DFT results

HSE06+D3 gives triclinic C17H22B10 in P-1, triclinic (remark: doubtful) an electron effective mass of 5.56 m_e.
r²SCAN+D3(BJ) predicts that monoclinic Zr2HfS3Se3 in Cm, monoclinic (+0.8% biaxial strain parallel to (001)) (remark: doubtful) has an electron effective mass of 0.67 m_e.
mTASK gives trigonal HfLaPO6 in P312, trigonal (at the lattice parameters of LaHfSbO6) (remark: doubtful: the run may have ended in a false, metastable or unconverged electronic or spin state) an electron effective mass of 1.69 m_e.
MS1 predicts that monoclinic Sc3LuLi4Te8 in C2/m, monoclinic has an electron effective mass of 0.40 m_e.
DFT-r2SCAN gives rhombohedral Zr2LaNaO6 in R3, rhombohedral (uniaxial [1-100] strain of -2.25%, laterally clamped) an electron effective mass of 1.30 m_e.
DFT-HSE06 gives tetragonal Co2Nb2SiGe in P-4m2, tetragonal (uniaxial strain ε = -2.4% along [001]) (remark: doubtful) an electron effective mass of 0.23 m_e.
WC gives cubic ZrTlAg3S4 in P-43m, cubic an electron effective mass of 0.50 m_e.
r²SCAN+D3(BJ) gives triclinic C3H3N7S3 in P-1, triclinic (pressure: 4.5 GPa) (remark: doubtful) an electron effective mass of 0.80 m_e.
rVV10 predicts that RhC6N6H3 in P-31m (remark: doubtful: it relaxed to a cell whose proportions differ from the given one's by over 8%) has an electron effective mass of 2.02 m_e.
vdW-DF predicts that monoclinic SnNiSe3 in C2/m, monoclinic has an electron effective mass of 0.44 m_e.
DFT-r2SCAN predicts that tetragonal Mg4CsSbAs2 in P4/mmm, tetragonal (remark: doubtful) has an electron effective mass of 0.24 m_e.
r²SCAN-L gives rhombohedral ZnBaC2O6 in R-3m, rhombohedral an electron effective mass of 0.67 m_e.
GLLB-SC gives tetragonal AlInSe2 in I-42d, tetragonal (pressure: 0.5 GPa) an electron effective mass of 0.37 m_e.
DFT-PBEsol gives monoclinic Ga6PAs5 in C2, monoclinic (uniaxial [100] strain of +3%, laterally clamped) an electron effective mass of 0.03 m_e.
DFT (LDA) predicts that Cd3BeSeTe3 in P3m1 has an electron effective mass of 0.08 m_e.
DFT-HSE06 predicts that monoclinic Ba2Cs2STe2 in C2/m, monoclinic (at the lattice parameters of Cs2Pb2STe2) has an electron effective mass of 0.32 m_e.
mTASK gives β-tridymite SiO2 in P63/mmc (+0.75% shear strain between [11-20] and [0001]) an electron effective mass of 0.58 m_e. As measured, SiO2 (amorphous) has an electron mass of 0.5 m_e (film, tunnelling effective mass, thermally grown thin oxide, Fowler-Nordheim tunnelling).
HLE16 gives triclinic H3CdSBr3 in P1, triclinic (at the lattice parameters of H3CdSI3) an electron effective mass of 0.65 m_e.
DFT-PBEsol gives rhombohedral AlIn2Sc2N5 in R3m, rhombohedral (pressure: 20 GPa) an electron effective mass of 0.60 m_e.
r²SCAN+D4 predicts that tetragonal SrCsP in P4/nmm, tetragonal has an electron effective mass of 0.37 m_e.
DFT-PBEsol predicts that rhombohedral FeLa2LiO6 in R-3, rhombohedral (uniaxial strain ε = -0.75% along [0001]) (remark: not the ground state) has an electron effective mass of 1.09 m_e.
DFT-r2SCAN predicts that Cs4Ca4AsPSb2 in Aem2 (at 3 GPa) has an electron effective mass of 0.48 m_e.
DFT-PBEsol predicts that orthorhombic barium magnesium fluoride in Cmcm, orthorhombic (uniaxial strain ε = +1% along [010]) has an electron effective mass of 0.50 m_e.
r²SCAN+rVV10 gives orthorhombic CrBrI2 in Amm2, orthorhombic (remark: not the ground state; doubtful) an electron effective mass of 0.76 m_e.